Simulation summary

| Formula | Symmetry | System | Functional | Result |
|---|---|---|---|---|
| Al₃Te₂Se₂ | C2/m | lattice fixed to that of Sc₃Te₂Se₂ | PET-OMat-S (machine-learned potential) | compression modulus 30 GPa |
| Bi₂AgS₃Cl | P2₁/m | (001) in-plane biaxial strain of -2% | DFT (PBEsol) | distance from Bi to its farthest first-shell neighbor 3.199 angstrom; strain component in the direction normal to (001) 2.330 % |
| Rh₃YSi₂ | P6/mmm | - | HSE06 hybrid DFT | electronic DOS in a window of about ±0.2 eV centered on the Fermi energy 0.203 states/eV per atom |
| BaSrMnZn2As2O2 | I4mm | - | DFT (PBEsol) | atomic volume 17.8 Å3/atom |
| VLuNO | P4/mmm | - | PBE0 | computed band gap Eg 2.50 eV |
| CuGdSTe | R3̄m | -0.5% uniaxial deformation along [0001] | DFT (PBEsol) | atomic volume 23.0 Å3/atom |
| WCo2 | C2/m | on the lattice of TaCo2 | PET-OMat-S (machine-learned potential) | Hill shear modulus 88.07 GPa; Young's modulus E in the Hill approximation 231.6 GPa; Poisson's ratio (Hill) 0.315; polycrystalline longitudinal sound velocity 5.004 km s⁻¹; polycrystalline shear wave velocity 2.601 km s⁻¹; ΘD (elastic) 370.2 K |
| Zr2MoSi2 | P4/mbm | +5.4% shear strain between [110] and [001] | PBEsol+SOC | computed band gap Eg 0.00 eV |